Calculated properties

- *RhCl(CO)<sub>2</sub> + *Al → *Rh(CO)<sub>2</sub> + *AlCl on Rh(111): rev-vdW-DF2 (remark: the saddle is only one stage's, and another may be higher; DFT didn't follow the whole path) stretched Rh-Cl bond length in the TS geometry (bond breaking) 2.39 angstrom, d<sub>TS</sub>(Cl-Al), forming bond 3.13 angstrom, TS imaginary mode frequency with a frozen slab (absolute value) 84 cm^-1, net Bader charge of the adsorbate at the transition state 0.61 e, ZPE difference between transition state and initial state -0.01 eV